| Formula | Space group | System | Theory | Remark | Result |
|---|---|---|---|---|---|
| ScCuZnAl | No. 216 | - | PET-OMAD-S (machine-learned potential) | - | longitudinal wave speed c_L in a polycrystal 5.287 km/s; transverse sound velocity v_t of the polycrystalline aggregate 2.814 km/s; Debye temperature (elastic) 379.7 K |
| Li2AgSn | No. 225 | fixed Rh2AgSn cell | DFT-PBEsol | - | electron mean free path (EMFP) at 300 K 7.902 nm |
| TaHfMoRh | No. 99 | - | PET-OMat-S (machine-learned potential) | - | formation enthalpy -0.45 eV/atom |
| K2NaNbSe4 | I-42m | - | HISS | - | mean atomic volume 30.2 Å^3/atom |
| PtS2 | No. 166 | (0001) in-plane biaxial strain of -1.2% | vdW-DF-cx | - | computed smallest direct gap 0.920 eV |
| ordered Rb0.5K0.5NaSe0.25S0.75 | No. 107 | - | LMBJ | doubtful | harmonic average of the effective mass of holes over crystal directions 2.342 m₀ |
| WMoIrPt | No. 47 | - | optPBE-vdW | - | formation enthalpy -0.27 eV/atom |
| CaPtSiGe2 | No. 107 | (110) in-plane biaxial strain of +2.4% | DFT-PBEsol | without LO-TO splitting | ω_max(Γ) 364 cm⁻¹ |
| rock-salt GaN | Fm-3m | - | PBEsol+D3(BJ) | doubtful: it includes the strain energy of another functional's geometry | total energy per atom referenced to the wurtzite (B4) structure 381.6 meV atom⁻¹ |
| Cs2PoI6 | No. 87 | biaxially strained by +4.5% in the (001) plane, cell otherwise fixed | DFT-PBEsol | - | strain energy E_s 10.95 meV atom⁻¹; average in-plane stress (tensile positive) 0.733 GPa |
| ordered Cd0.25Zn0.75O | No. 215 | - | HLE17 | - | harmonic average of the effective mass of holes over crystal directions 0.709 m₀ |
| CdGe2I6 | No. 12 | - | r²SCAN+rVV10 | - | harmonic average of the effective mass of holes over crystal directions 1.003 m₀ |